Task: estimate the HSE06 result for Mg_Zn in ordered ZnSe0.25S0.75 (space group No. 215) (an ordered alloy).
Answer: Mg–S nearest-neighbour bond length for charge 0 2.41 Å and Δr(Mg) from the lattice site, q = 0 0.02 Å